Relaxed structures from a DFT study of the etch step (*O)3SiF + Cl(g) → (*O)2SiClF + *O• (Cl• breaking the Si-O back bond, from the Si side) on amorphous SiO2 with 4.1 F per nm²

They can include metastable forms and reference structures, such as a clean host or a free molecule. Learned potentials proposed many of the starting structures, and made any amorphous part.

A slab (ClF6H6O54Si29, net moment 1 μB), relaxed in r2SCAN+rVV10 with the first 34 atoms held:
96
Lattice="12.0481 0 0 -0.1842 12.0409 0 0 0 25" pbc="T T F"
H 6.495 8.504 6
H 1.397 2.37 6.221
H 5.891 4.253 6.189
H 11.44 11.547 6.235
O 0.269 11.591 6.618
O 0.771 2.226 6.933
O 8.161 3.645 7.092
H 10.633 4.226 7.212
Si 6.606 3.958 7.436
Si 6.571 8.685 7.449
Si 0.771 0.764 7.654
O 7.192 10.182 7.744
H 2.94 4.14 7.884
Si 9.444 3.98 8.027
O 5.941 2.668 8.148
O 7.549 7.546 8.092
O 5.076 8.57 8.086
O 2.237 0.405 8.21
O 6.488 5.182 8.481
O 9.145 0.083 8.704
O 11.695 0.874 8.784
O 9.067 5.368 8.81
O 3.884 10.753 8.875
O 9.703 2.679 8.951
Si 7.654 6.183 8.968
Si 7.948 10.878 9.001
Si 3.326 0.06 9.347
Si 10.2 1.178 9.301
Si 4.285 9.267 9.312
O 8.806 9.659 9.647
O 2.968 8.441 9.835
O 6.863 11.426 10.101
O 5.329 9.28 10.562
O 2.308 11.819 10.685
Si 3.022 4.296 9.329
O 2.991 5.89 9.472
O 4.466 1.169 9.658
Si 5.364 2.517 9.664
O 4.402 3.765 9.97
O 1.825 3.569 10.152
O 7.302 6.453 10.518
Si 2.843 7.025 10.579
O 6.57 2.626 10.758
O 10.336 1.093 10.903
Si 9.177 9.47 11.222
O 1.399 6.805 11.291
O 11.727 3.278 11.521
O 10.66 9.996 11.504
O 4.125 7.035 11.585
Si 1.292 3.32 11.659
O 8.999 7.954 11.736
Si 7.097 11.488 11.711
O 9.046 3.176 11.781
Si 10.459 2.362 11.911
Si 4.968 8.396 11.922
Si 7.61 2.435 11.977
Si 7.656 7.074 11.957
Si 1.988 0.266 12.134
O 7.951 0.862 12.066
O 8.146 10.345 12.098
O 1.919 1.911 12.233
O 0.296 11.808 12.315
O 6.402 7.948 12.522
O 1.682 4.578 12.629
Si 1.163 6.12 12.747
O 5.848 11.344 12.736
Si 11.41 10.597 12.799
O 3.997 9.255 12.883
O 7.977 5.916 13.029
Cl 4.323 2.571 13.124
O 11.69 6.115 13.34
O 0.25 9.362 13.342
O 2.699 11.578 13.265
O 10.756 1.829 13.395
O 7.093 2.795 13.484
O 1.914 7.172 13.743
O 10.371 11.253 13.875
Si 3.348 10.266 13.972
Si 1.131 8.472 14.372
Si 5.901 11.361 14.378
Si 10.3 0.712 14.458
Si 8.524 5.667 14.513
F 9.172 4.229 14.578
Si 7.399 1.905 14.833
F 7.105 10.464 14.846
O 8.781 1.071 14.852
Si 11.283 6.492 14.884
O 9.686 6.705 14.933
O 2.277 9.473 14.903
O 4.531 10.756 14.943
O 6.241 0.799 14.969
O 0.041 7.811 15.386
F 7.35 5.756 15.537
F 11.187 0.855 15.744
F 11.678 5.291 15.817
F 7.311 2.868 16.06

A slab (ClF6H6O54Si29, net moment 1 μB), relaxed in r2SCAN+rVV10 with the first 34 atoms held:
96
Lattice="12.0481 0 0 -0.1842 12.0409 0 0 0 25" pbc="T T F"
H 6.495 8.504 6
H 1.397 2.37 6.221
H 5.891 4.253 6.189
H 11.44 11.547 6.235
O 0.269 11.591 6.618
O 0.771 2.226 6.933
O 8.161 3.645 7.092
H 10.633 4.226 7.212
Si 6.606 3.958 7.436
Si 6.571 8.685 7.449
Si 0.771 0.764 7.654
O 7.192 10.182 7.744
H 2.94 4.14 7.884
Si 9.444 3.98 8.027
O 5.941 2.668 8.148
O 7.549 7.546 8.092
O 5.076 8.57 8.086
O 2.237 0.405 8.21
O 6.488 5.182 8.481
O 9.145 0.083 8.704
O 11.695 0.874 8.784
O 9.067 5.368 8.81
O 3.884 10.753 8.875
O 9.703 2.679 8.951
Si 7.654 6.183 8.968
Si 7.948 10.878 9.001
Si 3.326 0.06 9.347
Si 10.2 1.178 9.301
Si 4.285 9.267 9.312
O 8.806 9.659 9.647
O 2.968 8.441 9.835
O 6.863 11.426 10.101
O 5.329 9.28 10.562
O 2.308 11.819 10.685
Si 3.013 4.296 9.329
O 3.01 5.892 9.467
O 4.471 1.164 9.66
Si 5.36 2.515 9.661
O 4.383 3.748 9.988
O 1.805 3.588 10.147
O 7.307 6.457 10.519
Si 2.848 7.023 10.576
O 6.539 2.624 10.781
O 10.346 1.1 10.902
Si 9.18 9.48 11.223
O 1.404 6.793 11.284
O 11.737 3.283 11.55
O 10.658 10.021 11.504
O 4.128 7.036 11.585
Si 1.307 3.313 11.667
O 9.005 7.964 11.738
Si 7.102 11.498 11.708
O 9.048 3.184 11.762
Si 10.461 2.369 11.913
Si 4.971 8.397 11.921
Si 7.612 2.446 11.978
Si 7.663 7.08 11.957
Si 1.998 0.287 12.134
O 7.957 0.872 12.052
O 8.143 10.349 12.1
O 1.96 1.92 12.212
O 0.313 11.813 12.346
O 6.406 7.951 12.522
O 1.716 4.576 12.631
Si 1.181 6.114 12.746
O 5.846 11.364 12.729
Si 11.41 10.608 12.807
O 4 9.26 12.877
O 7.986 5.922 13.028
O 11.711 6.097 13.346
O 0.233 9.356 13.341
O 2.737 11.608 13.258
O 10.734 1.831 13.4
O 7.088 2.813 13.471
O 1.925 7.182 13.73
O 10.365 11.258 13.882
Si 3.352 10.277 13.962
Si 1.132 8.475 14.362
Si 5.887 11.392 14.371
Si 10.27 0.715 14.462
Si 8.537 5.667 14.51
F 9.18 4.228 14.571
O 8.739 1.063 14.823
Si 7.375 1.927 14.815
F 7.114 10.517 14.844
O 6.189 0.841 14.938
Si 11.299 6.483 14.886
O 9.703 6.702 14.925
O 2.27 9.491 14.885
O 4.538 10.75 14.94
O 0.059 7.803 15.385
F 7.365 5.761 15.536
F 11.139 0.874 15.757
F 11.688 5.286 15.827
F 7.303 2.877 16.052
Cl 8.229 11.015 17.347

A slab (ClF6H6O54Si29, net moment 1 μB), relaxed in r2SCAN+rVV10 with the first 34 atoms held:
96
Lattice="12.0481 0 0 -0.1842 12.0409 0 0 0 25" pbc="T T F"
H 6.495 8.504 6
H 1.397 2.37 6.221
H 5.891 4.253 6.189
H 11.44 11.547 6.235
O 0.269 11.591 6.618
O 0.771 2.226 6.933
O 8.161 3.645 7.092
H 10.633 4.226 7.212
Si 6.606 3.958 7.436
Si 6.571 8.685 7.449
Si 0.771 0.764 7.654
O 7.192 10.182 7.744
H 2.94 4.14 7.884
Si 9.444 3.98 8.027
O 5.941 2.668 8.148
O 7.549 7.546 8.092
O 5.076 8.57 8.086
O 2.237 0.405 8.21
O 6.488 5.182 8.481
O 9.145 0.083 8.704
O 11.695 0.874 8.784
O 9.067 5.368 8.81
O 3.884 10.753 8.875
O 9.703 2.679 8.951
Si 7.654 6.183 8.968
Si 7.948 10.878 9.001
Si 3.326 0.06 9.347
Si 10.2 1.178 9.301
Si 4.285 9.267 9.312
O 8.806 9.659 9.647
O 2.968 8.441 9.835
O 6.863 11.426 10.101
O 5.329 9.28 10.562
O 2.308 11.819 10.685
Si 3.012 4.297 9.329
O 3.008 5.892 9.467
O 4.47 1.164 9.66
Si 5.359 2.516 9.661
O 4.382 3.748 9.987
O 1.805 3.589 10.147
O 7.307 6.457 10.519
Si 2.848 7.024 10.577
O 6.538 2.626 10.78
O 10.346 1.1 10.902
Si 9.183 9.48 11.222
O 1.405 6.794 11.286
O 11.737 3.282 11.55
O 10.663 10.02 11.498
O 4.129 7.035 11.585
Si 1.307 3.313 11.667
O 9.006 7.964 11.737
Si 7.101 11.495 11.71
O 9.048 3.184 11.761
Si 10.461 2.369 11.913
Si 4.971 8.397 11.921
Si 7.612 2.447 11.976
Si 7.664 7.082 11.957
Si 2.001 0.287 12.134
O 7.953 0.872 12.052
O 8.148 10.351 12.099
O 1.962 1.92 12.213
O 0.315 11.815 12.345
O 6.406 7.952 12.521
O 1.714 4.576 12.633
Si 1.18 6.114 12.747
O 5.85 11.355 12.734
Si 11.412 10.608 12.802
O 3.996 9.259 12.875
O 7.987 5.924 13.027
O 11.71 6.099 13.347
O 0.235 9.355 13.336
O 2.739 11.609 13.258
O 10.732 1.831 13.401
O 7.09 2.814 13.47
O 1.924 7.181 13.733
O 10.365 11.256 13.875
Si 3.354 10.277 13.962
Si 1.133 8.477 14.361
Si 5.896 11.381 14.378
Si 10.268 0.711 14.456
Si 8.537 5.669 14.509
F 9.183 4.231 14.574
O 8.738 1.056 14.822
Si 7.372 1.916 14.805
O 6.182 0.84 14.931
Si 11.297 6.488 14.887
O 9.7 6.706 14.929
O 2.269 9.493 14.884
F 7.118 10.518 14.86
O 4.54 10.744 14.94
O 0.056 7.809 15.384
F 7.362 5.756 15.533
F 11.133 0.861 15.756
F 11.685 5.292 15.83
F 7.304 2.869 16.05
Cl 8.05 1.08 18.204

A slab (ClF6H6O54Si29, net moment 1 μB), relaxed in r2SCAN+rVV10 with the first 34 atoms held:
96
Lattice="12.0481 0 0 -0.1842 12.0409 0 0 0 25" pbc="T T F"
H 6.495 8.504 6
H 1.397 2.37 6.221
H 5.891 4.253 6.189
H 11.44 11.547 6.236
O 0.269 11.59 6.618
O 0.771 2.226 6.933
O 8.161 3.645 7.092
H 10.634 4.226 7.212
Si 6.606 3.958 7.436
Si 6.571 8.685 7.449
Si 0.771 0.764 7.654
O 7.192 10.182 7.744
H 2.94 4.14 7.884
Si 9.444 3.98 8.027
O 5.941 2.668 8.148
O 7.549 7.546 8.092
O 5.076 8.57 8.086
O 2.237 0.405 8.21
O 6.488 5.182 8.481
O 9.145 0.083 8.704
O 11.695 0.874 8.784
O 9.067 5.368 8.81
O 3.884 10.753 8.875
O 9.703 2.679 8.951
Si 7.654 6.183 8.968
Si 7.948 10.878 9
Si 3.326 0.06 9.346
Si 10.2 1.178 9.301
Si 4.285 9.267 9.312
O 8.806 9.659 9.647
O 2.968 8.441 9.835
O 6.863 11.426 10.101
O 5.329 9.28 10.562
O 2.308 11.819 10.685
Si 2.931 4.273 9.349
O 2.953 5.87 9.493
Si 5.326 2.525 9.634
O 4.478 1.151 9.658
O 4.303 3.709 9.996
O 1.705 3.574 10.18
O 7.363 6.482 10.524
O 6.578 2.685 10.646
Si 2.86 7.024 10.591
O 10.258 1.042 10.905
Si 9.286 9.542 11.196
O 1.451 6.797 11.359
O 10.841 9.898 11.382
O 4.162 7.036 11.568
Si 1.294 3.245 11.73
Si 7.169 11.552 11.708
O 11.733 3.051 11.807
O 9.005 8.071 11.775
Si 7.53 2.577 11.946
O 9.057 3.14 11.903
Si 4.994 8.4 11.92
Si 7.704 7.13 11.959
O 8.433 10.618 12.044
Si 10.387 2.186 12.051
Si 2.065 0.274 12.154
O 7.71 0.999 12.173
O 2.058 1.899 12.24
O 0.369 11.796 12.328
O 6.431 7.973 12.512
O 1.713 4.525 12.657
Si 11.651 10.42 12.675
Si 1.236 6.073 12.797
O 6.011 11.112 12.756
O 4.034 9.239 12.909
O 8.072 5.998 13.032
O 6.72 3.377 13.127
O 0.62 9.23 13.066
O 2.807 11.6 13.271
O 11.753 6.106 13.359
O 10.408 1.467 13.488
O 2.034 7.054 13.835
O 10.671 10.857 13.897
Si 3.443 10.292 13.993
Si 1.293 8.436 14.318
Si 6.148 10.994 14.379
Si 10.727 0.299 14.551
Si 8.5 5.745 14.552
F 8.926 4.238 14.692
F 7.034 9.743 14.742
Si 11.344 6.547 14.882
O 2.371 9.48 14.916
O 4.654 10.789 14.938
O 7.028 0.248 15.025
O 9.748 6.68 14.976
F 0.054 0.642 15.239
O 0.068 7.931 15.268
F 7.312 6.032 15.523
O 9.59 0.275 15.679
F 11.82 5.423 15.873
Si 8.103 0.614 16.174
F 7.977 2.15 16.456
Cl 7.53 11.639 17.865

A slab (ClF6H6O54Si29, net moment 1 μB), relaxed in r2SCAN+rVV10 with the first 34 atoms held:
96
Lattice="12.0481 0 0 -0.1842 12.0409 0 0 0 25" pbc="T T F"
H 6.495 8.504 6
H 1.397 2.37 6.221
H 5.891 4.253 6.189
H 11.44 11.547 6.235
O 0.269 11.591 6.618
O 0.771 2.226 6.933
O 8.161 3.645 7.092
H 10.633 4.226 7.212
Si 6.606 3.958 7.436
Si 6.571 8.685 7.449
Si 0.771 0.764 7.654
O 7.192 10.182 7.744
H 2.94 4.14 7.884
Si 9.444 3.98 8.027
O 5.941 2.668 8.148
O 7.549 7.546 8.092
O 5.076 8.57 8.086
O 2.237 0.405 8.21
O 6.488 5.182 8.481
O 9.145 0.083 8.704
O 11.695 0.874 8.784
O 9.067 5.368 8.81
O 3.884 10.753 8.875
O 9.703 2.679 8.951
Si 7.654 6.183 8.968
Si 7.948 10.878 9.001
Si 3.326 0.06 9.347
Si 10.2 1.178 9.301
Si 4.285 9.267 9.312
O 8.806 9.659 9.647
O 2.968 8.441 9.835
O 6.863 11.426 10.101
O 5.329 9.28 10.562
O 2.308 11.819 10.685
Si 2.954 4.276 9.348
O 2.985 5.872 9.499
Si 5.343 2.516 9.643
O 4.48 1.149 9.658
O 4.321 3.706 10
O 1.718 3.589 10.169
O 7.33 6.47 10.522
Si 2.868 7.026 10.594
O 6.586 2.65 10.67
O 10.271 1.066 10.906
Si 9.247 9.504 11.204
O 1.452 6.798 11.35
O 10.788 9.898 11.407
O 4.162 7.048 11.584
O 11.699 3.133 11.742
Si 1.269 3.268 11.705
Si 7.146 11.531 11.707
O 9.008 8.012 11.755
O 9.017 3.167 11.881
Si 4.995 8.414 11.93
Si 10.369 2.251 12.015
Si 7.524 2.52 11.978
Si 7.683 7.107 11.958
Si 2.029 0.276 12.141
O 8.323 10.502 12.071
O 7.82 0.95 12.153
O 1.986 1.9 12.22
O 0.339 11.783 12.31
O 6.435 7.985 12.523
O 1.699 4.531 12.653
Si 11.611 10.424 12.687
O 5.914 11.253 12.726
Si 1.229 6.082 12.791
O 4.036 9.261 12.911
O 8.017 5.957 13.032
O 0.574 9.235 13.089
O 6.741 3.087 13.271
O 2.768 11.608 13.263
O 11.748 6.122 13.355
O 10.467 1.566 13.472
O 2.028 7.066 13.826
O 10.623 10.9 13.892
Si 3.423 10.307 13.987
Si 1.282 8.441 14.323
Si 5.981 11.443 14.354
Si 10.707 0.359 14.507
Si 8.518 5.759 14.542
Si 6.054 2.509 14.614
Cl 4.075 2.881 14.562
F 9.037 4.284 14.701
O 6.343 0.939 14.77
Si 11.324 6.57 14.872
O 9.729 6.759 14.918
O 2.362 9.484 14.911
F 7.181 10.61 14.919
O 4.607 10.847 14.938
F 0.024 0.628 15.251
O 0.074 7.927 15.288
O 9.41 0.469 15.511
F 7.333 6.012 15.528
F 6.663 3.243 15.854
F 11.739 5.426 15.868

A slab (ClF6H6O54Si29, net moment 1 μB), relaxed in r2SCAN+rVV10 with the first 34 atoms held:
96
Lattice="12.0481 0 0 -0.1842 12.0409 0 0 0 25" pbc="T T F"
H 6.495 8.504 6
H 1.397 2.37 6.221
H 5.891 4.253 6.189
H 11.44 11.547 6.235
O 0.269 11.591 6.618
O 0.771 2.226 6.933
O 8.161 3.645 7.092
H 10.633 4.226 7.212
Si 6.606 3.958 7.436
Si 6.571 8.685 7.449
Si 0.771 0.764 7.654
O 7.192 10.182 7.744
H 2.94 4.14 7.884
Si 9.444 3.98 8.027
O 5.941 2.668 8.148
O 7.549 7.546 8.092
O 5.076 8.57 8.086
O 2.237 0.405 8.21
O 6.488 5.182 8.481
O 9.145 0.083 8.704
O 11.695 0.874 8.784
O 9.067 5.368 8.81
O 3.884 10.753 8.875
O 9.703 2.679 8.951
Si 7.654 6.183 8.968
Si 7.948 10.878 9.001
Si 3.326 0.06 9.347
Si 10.2 1.178 9.301
Si 4.285 9.267 9.312
O 8.806 9.659 9.647
O 2.968 8.441 9.835
O 6.863 11.426 10.101
O 5.329 9.28 10.562
O 2.308 11.819 10.685
Si 2.887 4.278 9.36
O 2.969 5.872 9.531
Si 5.318 2.535 9.639
O 4.493 1.14 9.662
O 4.245 3.677 9.996
O 1.629 3.634 10.2
O 7.378 6.475 10.532
Si 2.875 7.039 10.616
O 6.545 2.785 10.668
O 10.272 1.069 10.904
Si 9.343 9.534 11.171
O 1.465 6.832 11.388
O 10.893 9.912 11.373
O 4.172 7.079 11.607
O 9.064 8.058 11.749
Si 7.201 11.527 11.693
Si 1.236 3.282 11.756
O 11.682 3.055 11.924
O 9.004 3.178 11.906
Si 5.044 8.424 11.938
O 7.747 0.999 12.024
Si 7.494 2.57 11.957
Si 7.751 7.136 11.952
O 8.48 10.608 11.999
Si 2.055 0.311 12.142
Si 10.313 2.189 12.084
O 2.028 1.93 12.202
O 0.377 11.824 12.406
O 6.49 7.999 12.506
O 1.681 4.56 12.684
Si 11.617 10.464 12.718
Si 1.254 6.125 12.834
O 6.117 11.134 12.824
O 4.145 9.293 12.96
O 8.101 6.02 13.059
O 0.606 9.301 13.152
O 2.862 11.667 13.243
O 6.726 3.04 13.304
O 11.784 6.19 13.423
O 10.226 1.399 13.489
F 4.297 2.38 13.838
O 2.08 7.121 13.845
O 10.533 10.836 13.859
Si 3.522 10.383 13.966
Si 9.854 0.083 14.372
Si 5.756 2.418 14.433
Si 1.356 8.507 14.354
Si 6.462 11.409 14.428
O 8.093 11.837 14.444
Si 8.512 5.942 14.61
O 6.148 0.903 14.843
F 8.868 4.448 14.938
Si 11.374 6.659 14.935
O 2.468 9.558 14.904
O 4.722 11.013 14.921
O 9.781 6.876 14.964
F 6.746 10.046 15.231
O 0.169 7.993 15.349
F 7.314 6.397 15.507
F 10.355 0.392 15.83
F 11.751 5.514 15.944
Cl 5.76 3.581 16.064
